At the a mean-field microkinetic model on rev-vdW-DF2 (worse than guessing on published processes) level, thermal ALD of RuSi on Ru/Si-terminated CsCl-type RuSi(110) from Ru(C6H6)(chd), then SiH3N(CH3)2 (doses: 10 Pa for 2 s then 100 Pa for 10 s, with 5 s purges, chd: 1,3-cyclohexadiene) (remark: this model missed its lab check; growth from the precursor alone may be false; the model has no sink for the precursor's carbon, so any that stays limits growth; no growth of RuSi, with solid C favoured; that may be false, as this functional puts deposition too far uphill) shows a net Ru growth per cycle (100 °C) of 0.00 atoms/nm², a net Si growth per cycle (100 °C) of 0.00 atoms/nm², a net Ru growth per cycle (200 °C) of 0.00 atoms/nm², a net Si growth per cycle (200 °C) of 0.00 atoms/nm², a net Ru growth per cycle (300 °C) of 0.00 atoms/nm² and a net Si growth per cycle (300 °C) of 0.00 atoms/nm².
At the LC-ωPBE-D3(BJ)/SMD//B3LYP-D4 level, the aqueous cleavage of the Si-H bond of Si(OSiH3)(SiH3)2-H (a cluster model of silicon's native oxide) by F⁻ (3 additional explicit water molecules, 1 M etchant, associative mechanism) (remark: this method missed its lab check) shows a Gibbs energy of the reactant complex relative to the separated reactants (25 °C) of 24.7 kJ/mol, a Gibbs energy of the intermediate relative to the separated reactants (adduct, 25 °C) of 33.9 kJ/mol, a Gibbs energy of the second transition state relative to the separated reactants (Si-H breaks and H transfer, 25 °C) of 93.5 kJ/mol and a Gibbs energy of the product complex relative to the separated reactants (25 °C) of -31.8 kJ/mol.
At the PBEsol ΔSCF on r2SCAN+rVV10 geometries level, a surface Al atom (bonded to 5 O, and to N of the adsorbate; 1.2 Å below the adsorbate-free surface's top heavy atom) beside the adsorbed product of the step OH* + aniline → NHPh* + H2O on hydroxylated α-Al2O3(0001) slab carrying 15.3 bridging OH groups per square nanometer of surface (θ = 0.73 nm⁻²) (remark: its calibration, in a metal, may not carry over; the product may have lower forms) shows a core-level Al 2p3/2 binding energy (from the vacuum level of the adsorbate-free surface, calibrated to one measured line) of 77.47 eV.
According to harmonic transition-state theory on rev-vdW-DF2, F atom transfer from adsorbed SiClF to the Si-terminated CoSi2(111) surface, leaving SiCl* (remark: this method missed its lab check on barriers) has a log10 of the forward rate constant in s⁻¹ (200 °C) of 3.1, a log10 of the forward rate constant in s⁻¹ (300 °C) of 4.8, a log10 of the forward rate constant in s⁻¹ (400 °C) of 6.0 and a log10 of the backward rate constant in s⁻¹ (300 °C, per site at unit coverages) of 6.6.
According to LAK on r2SCAN geometries, 4H-SiC:P (P63mc, [P] = 1.3×10²¹ cm⁻³, 2.78% of C sites) (neutral dopants periodically arranged on hexagonal sites (4 Si neighbors, symmetry 3m), undoped lattice constants from r2SCAN, SOC omitted) (remark: the same calculation in HSE06 missed its lab check; another form is close in energy, and other methods may prefer it) has an optical effective mass (undoped host with as many electrons in rigid bands) of 0.456 m_e and a unscreened plasma energy (undoped host with as many electrons in rigid bands) of 2.02 eV.
At the r2SCAN+rVV10 level, the reaction Al-O + HF → Al-F + H-O of one molecule with one Al-O bond in Zr2Al2O7 in non-crystalline form (one site chosen for a low-lying TS, bond length 1.75 Å, attacked Al neighbors: 4 O, leaving O neighbors: 2 Al + 1 Zr, angles to the bond: 108°, 112°) (remark: a learned potential made the glass; other bonds change too; the molecule falls apart with no barrier; the attacked bond doesn't fully break) shows a zero-point correction to the reaction energy (from the free gas and the empty glass) of 0.12 eV.
At the PBE0-D3(BJ)//ωB97X-D3(BJ) level, the gas-phase dissociative ionization e⁻ + InMe3(C2H4) → InMe3 + C2H4⁺ + 2 e⁻ (remark: not checked against measurements) shows a thermochemical threshold energy at 0 K of 10.48 eV.
At the rev-vdW-DF2 level, an ordered monolayer of the thiol C6HF5S (R-SH → RS* + ½ H2, R = pentafluorophenyl) on adsorbate-free Cu(111) surface (coverage 3.64 molecules nm⁻², 2 per surface cell) (remark: without the metal adatoms that real thiolates bind) shows a mean number of bonds to the surface of 3 per molecule and a mean bond length from the molecule's S to the surface's Cu of 2.35 Å.
At the r²SCAN level, W-doped InGaZnO4 (R3m, 25% of In sites substituted, 3.1×10²¹ cm⁻³) (Ga/Zn layer-ordered crystal, periodic neutral dopants, pristine r2SCAN cell, no SOC) (remark: not checked against measurements; dopant states pin the Fermi level, so the carrier count is an estimate) shows a Fermi level above the conduction band edge (undoped host with as many electrons in rigid bands) of 0.913 eV and a density of states at the Fermi level (undoped host with as many electrons in rigid bands) of 1.3e+21 per eV per cm³.
According to transition-state theory with Eckart tunneling on PBE0-D3(BJ)//ωB97X-D3(BJ), the gas-phase reaction Si(CH3)3(N(CH3)2) + Si(NH2)(OSiH3)3 → Si(CH3)3(NHSi(OSiH3)3) + HN(CH3)2 (second reactant: a molecular model of an amino group on oxide; surface modeled: silicon oxynitride) (remark: not checked against measurements) has a log10 of the rate constant in cm³ molecule⁻¹ s⁻¹ (100 °C, high-pressure limit) of -31.5, a log10 of the rate constant in cm³ molecule⁻¹ s⁻¹ (200 °C, high-pressure limit) of -28.6, a log10 of the rate constant in cm³ molecule⁻¹ s⁻¹ (300 °C, high-pressure limit) of -26.7 and a log10 of the rate constant in cm³ molecule⁻¹ s⁻¹ (400 °C, high-pressure limit) of -25.4.
According to r²SCAN, Sn substituting for Al at the Σ5 (310)[001] symmetric tilt grain boundary in θ-CuAl2 (substituting for Al 1.6 Å from the boundary plane, one solute atom per 0.91 nm²) (remark: not checked against measurements) has a segregation energy from a substitutional site in bulk CuAl2 (negative if bound) of -0.08 eV.
According to PBEsol on r2SCAN+rVV10 geometries, a polar o-phase (Pca21) Hf0.5Zr0.5O2 (001) film with 2 layers of metal ions and vacuum on both sides (P ∥ c, alt. Hf/Zr planes, F⁻ ads. on (+) face, O swapped for F on (−) face, 1 each per 26 Å²) (remark: not checked against measurements; it may have no barrier to the lower form; rough, as the bare film leaves this phase; only metastable) has an energy change from the bare film (per pair of charges put on the faces, taking up HF and giving off H2O, negative if favorable) of -1.408 eV.
At the PBE0-D3(BJ) level, gaseous cyclo[CH(CH3)CH2CH2CH2CH2CH2] shows a dipole moment of 0.13 D, a HOMO energy of -8.20 eV, a calculated HOMO-LUMO gap of 8.07 eV, a zero-point energy of 520.7 kJ/mol and a standard entropy at 298 K of 340 J/(mol K).
According to harmonic transition-state theory on RPBE//rev-vdW-DF2, the reaction RhCl(CO)2* → Rh(CO)2* + Cl* on Rh(111) precovered with 6.0 O per nm² (1.01 nm² cell) (remark: the barrier may be too high, as the path starts above the reactants' lowest state; the layer rearranges into a higher form than its reference, and a lower one may exist; may be too fast, as any rise to the separated fragments isn't counted) has a log10 of the forward rate constant in s⁻¹ (200 °C) of 5.0, a log10 of the forward rate constant in s⁻¹ (300 °C) of 6.4, a log10 of the forward rate constant in s⁻¹ (400 °C) of 7.4 and a log10 of the reaction probability per collision from the gas (300 °C, if the layer doesn't block it) of -3.3.
At the PBEsol level, a 4-atom tungsten cluster supported on bare β-Mo2N(001) (energetically preferred flat adsorption geometry) shows a shortest W-W distance within the cluster of 2.46 Å, a shortest distance to a surface N atom of 2.05 Å, a net Bader charge on the cluster of 0.39 e, a net Hirshfeld spin moment on the cluster of 0.0 μB and an adhesion energy against the free cluster frozen in this shape (positive if bound) of 13.11 eV.
According to r²SCAN, P substituting for Si at the Σ11 (113)[1-10] symmetric tilt grain boundary in fluorite NiSi2 (one solute atom per 0.72 nm²) (remark: not checked against measurements) has a segregation energy from a substitutional site in bulk NiSi2 (negative if bound) (most stable site) of -0.69 eV.
According to rev-vdW-DF2, Mo(N(CH3)2)2 adsorbed on Si-terminated tetragonal MoSi2(112) (remark: this method missed its lab check) has a formation energy (against Mo(s), CH4(g), NH3(g) and H2(g)) of 1.38 eV.
According to harmonic transition-state theory on r2SCAN+rVV10//rev-vdW-DF2, the surface reaction CH2NH2_ads → CH2_ads + NH2_ads at the Ni/Si-terminated (111) surface of NiSi (remark: the same calculation in rev-vdW-DF2 missed its lab check on barriers) has a log10 of the forward rate constant in s⁻¹ (200 °C) of 2.3, a log10 of the forward rate constant in s⁻¹ (300 °C) of 4.3, a log10 of the forward rate constant in s⁻¹ (400 °C) of 5.7 and a log10 of the backward rate constant in s⁻¹ (300 °C, per site at unit coverages) of -5.5.
According to scalar-relativistic LDA, a pair of neutral Ca and Zr atoms in vacuum (lowest electronic state found, relative to the separated-atom limit) (remark: not checked against measurements) has an interaction energy (1.2 Å apart) of 54.12 eV, an interaction energy (1.3 Å apart) of 35.51 eV, an interaction energy (1.4 Å apart) of 23.10 eV, an interaction energy (1.5 Å apart) of 14.75 eV, an interaction energy (1.6 Å apart) of 9.152 eV and an interaction energy (1.8 Å apart) of 2.922 eV.
At the r2SCAN-D4//ωB97X-D3(BJ) level, the gas-phase electron–PbCl2 collision process yielding the PbCl⁺ fragment ion, a neutral Cl atom and 2 free electrons (remark: not checked against measurements) shows a thermochemical threshold energy at 0 K of 10.93 eV.
At the LDA level, wurtzite AlN with Sc on 33.3% of the cation sites ((0001) film at -2% biaxial strain, one quasi-random Al32Sc16N48 cell) (remark: not checked against measurements) shows a lattice constant a of 3.181 Å and a lattice constant c of 5.054 Å.
At the HSE06 on r2SCAN+rVV10 geometries level, a proton bound to O at the 180° domain wall on (100) in tetragonal BaTiO3 (a and b fixed to the SrTiO3 lattice, q = +1, defect site (0.5, 0.5, 0) in the paraelectric reference cell, 65 Å² of wall per defect, wall kept planar as it moves) (remark: not checked against measurements; uncorrected for its images' field, which can attract the wall; may not be converged with the cell's length) shows a barrier for the wall to step through the defect (easier direction) of 0.163 eV, a barrier for the wall to step through the defect (harder direction) of 0.171 eV, a highest overall climb for the wall to pass the defect (easier direction) of 0.445 eV and a highest overall climb for the wall to pass the defect (harder direction) of 0.445 eV.
According to HSE06, chlorine on a lattice site in C (Fd-3m, no. 227) (ground-state configuration in each charge state) (remark: the spin is unsure) has a transition level above the valence band top at a hydrostatic volume change of -1.5% (+1/0) of 2.730 eV, a transition level above the valence band top at a hydrostatic volume change of +1.5% (+1/0) of 2.665 eV, a transition level above the valence band top at -2% biaxial strain in the (001) plane in the most favourable orientation (+1/0) of 2.677 eV, a transition level above the valence band top at +2% biaxial strain in the (001) plane in the most favourable orientation (+1/0) of 2.367 eV, a transition level above the valence band top at -1% strain under uniaxial stress along [110] in the most favourable orientation (+1/0) of 2.714 eV and a transition level above the valence band top at +1% strain under uniaxial stress along [110] in the most favourable orientation (+1/0) of 2.573 eV.
At the TASK on r2SCAN geometries level, InAs:Ge (F-43m, N_Ge = 6.6×10²⁰ cm⁻³, 3.7% of As sites) (ordered neutral dopants, r2SCAN+rVV10 lattice parameters of the pristine host, spin-orbit coupling neglected) (remark: not checked against measurements) shows a shift of the valence band edge on doping (aligned at the host's cores) of 0.159 eV, a spectral weight kept by the valence band edge of 88 %, a share of the valence band edge on Ge of 9.8 %, a shift of the conduction band edge on doping (aligned at the host's cores) of 0.085 eV, a spectral weight kept by the conduction band edge of 98 % and a share of the conduction band edge on Ge of 1.6 %.